Simulation summary

## cubic LaAlO3 [Pm-3m]
LDA results
remark: doubtful: it includes the strain energy of another functional's geometry
heat of formation: -3.65 eV per atom
experiment: La2Al2O6 (R-3c): formation enthalpy = -3588 kJ/mol (298 K)

## Hg2SSe [P3m1], +1.5% uniaxial strain along [0001]
LDA results
strain energy per atom: 1.188 meV atom⁻¹
uniaxial tensile stress (negative in compression): 1.013 GPa

## InO3Sc [#194]
GGA-PBEsol results
effective mass of electrons: 0.29 m_e

## Al2LuO6Sc [#14]
SevenNet-l3i5 (machine-learned potential) results
volume per atom: 11.3 Å³ per atom

## BaO6PbRu2 [#125]
LAK results
remark: doubtful: it includes the strain energy of another functional's geometry
heat of formation: -1.69 eV per atom

## CoAgCu [P3m1]
GGA-PBE results
density of states within about 0.4 eV of the Fermi energy: 0.856 states/eV per atom
maximum local spin moment: 1.804 μ_B

## Hf2S6Zr, two-dimensional structure, in-plane strain: +1%, biaxial
GGA-PBE results
hole effective mass m_h* harmonically averaged over directions: 0.254 m_e

## CNNb2 [#65], under +1.5% shear between [010] and [001]
GGA-PBEsol results
nearest-neighbor distance averaged over all atoms: 2.176 Å
minimum distance from Nb to its nearest neighbors: 2.137 Å
maximum distance from Nb to its first-shell neighbors: 2.272 Å

## zinc-blende indium(III) phosphide, +1% biaxial strain parallel to (001)
PBE0@PBE results
calculated band gap E_g: 1.89 eV
experiment: unstrained InP (cubic (-43m), F-43m): band gap = 1.35 eV

## schafarzikite-type NiO4Sb2
PBE+U results
unit-cell parameter a: 8.499 Å
c: 6.058 Å
experiment: a = 8.367, c = 5.922 Å (tetragonal)

## GeHf4O16SiW2 [#115]
PET-OMat-S (machine-learned potential) results
lowest optical phonon frequency at Γ (imaginary shown as negative): -89.76 1/cm

## Ba2O6SnZr [#123]
SCAN results
remark: doubtful
hole effective mass m_h* harmonically averaged over directions: 1.186 m_e

## Al2AsGa2Sb3 [#160], uniaxial strain ∥ [0001]: -2.25%, transverse dimensions constant
r²SCAN results
nearest-neighbor distance averaged over all atoms: 2.564 Å
minimum distance from Al to its nearest neighbors: 2.551 Å
maximum distance from Al to its first-shell neighbors: 2.636 Å

## FeO6SrTiZr [#216]
GGA-PBE results
calculated band gap E_g: 0.00 eV

## Cl4MnNi [#65]
GGA-PBE results
maximum distance from Mn to its first-shell neighbors: 2.547 Å

## La2S6W [#148]
optB88-vdW results
remark: doubtful
density of states within about 0.2 eV of the Fermi energy: 0.139 states/eV per atom

## As3Ga2In4P3 [#8]
r²SCAN results
volume per atom: 25.1 Å³ per atom

## ordered Mg0.5Hg0.5S [#160]
PET-MAD-S 1.6 (machine-learned potential) results
second-order elastic constant C44: 15.01 GPa

## Pd4SiGe3 [I4mm], -2.4% uniaxial strain along [100]
GGA-PBE results
calculated band gap E_g: 0.00 eV

## GeHf3Zr4 [#25], cell parameters taken from Hf3Zr4Sn
r2SCAN+rVV10 results
density of states within about 0.2 eV of the Fermi energy: 0.927 states/eV per atom

## calcium dichloride [#225]
GGA-PBEsol results
lowest optical phonon frequency at Γ (imaginary shown as negative): 159.4 1/cm

## Mg4Zn3O7 [R-3m], +1.2% biaxial strain in the (0001) plane
GGA-PBE results
calculated E_g^dir: 1.815 eV

## strontium iron niobate [#123]
LAK results
remark: doubtful: it includes the strain energy of another functional's geometry
heat of formation: -2.85 eV per atom

## InN [F-43m]
GGA-PBE results
D_calc: 6.629 g/cm3
nearest-neighbor distance averaged over all atoms: 2.188 Å
unit-cell parameter a: 5.054 Å
average distance from the In site to its 4 nearest neighbors: 2.188 Å
experiment: density = 6.97 g/cm³ (cubic, X-ray), a = 4.98 Å (cubic, 300 K)